DFT results

At the PET-MAD-S 1.6 (machine-learned potential) level, Rb$_{2}$GeClI$_{3}$ (Immm) shows a modulus of rigidity (Hill average) of 8.09 GPa, an isotropic Young's modulus in the Voigt–Reuss–Hill (VRH) scheme of 20.84 GPa, a highest phonon frequency at q = 0 for the cell used in the calculation of 104.7 cm^-1, a Voigt-Reuss-Hill Poisson ratio ν$_{VRH}$ of 0.287, a speed of sound (longitudinal, polycrystalline) of 2.655 km s⁻¹ and an aggregate shear-wave velocity V$_{S}$ of 1.450 km s⁻¹.
According to SevenNet-0+D3(BJ) (machine-learned potential), Tl$_{4}$SrBaO$_{4}$ (P2/m) has a modulus of rigidity (Hill average) of 9.07 GPa, an isotropic Young's modulus in the Voigt–Reuss–Hill (VRH) scheme of 24.97 GPa, a highest phonon frequency at q = 0 for the cell used in the calculation of 380.4 cm^-1, a SrTl$_{2}$O$_{2}$–BaTl$_{2}$O$_{2}$ mixing energy (R$\bar{3}$m endmembers as reference) of 8.402 meV per atom and a Voigt-Reuss-Hill Poisson ratio ν$_{VRH}$ of 0.377.
According to PET-OMat-S (machine-learned potential), AlCuRu (F$\bar{4}$3m) has a modulus of rigidity (Hill average) of 10.29 GPa, an isotropic Young's modulus in the Voigt–Reuss–Hill (VRH) scheme of 30.18 GPa, an elastic stiffness coefficient c$_{11}$ of 157.9 GPa, an elastic stiffness coefficient c$_{12}$ of 144.8 GPa, an elastic stiffness coefficient c$_{44}$ of 13.96 GPa and a Voigt-Reuss-Hill Poisson ratio ν$_{VRH}$ of 0.466.
At the PBEsol level, ScNaP$_{2}$S$_{6}$ (Fdd2) shows a modulus of rigidity (Hill average) of 7.53 GPa, an isotropic Young's modulus in the Voigt–Reuss–Hill (VRH) scheme of 19.37 GPa and a Voigt-Reuss-Hill Poisson ratio ν$_{VRH}$ of 0.286.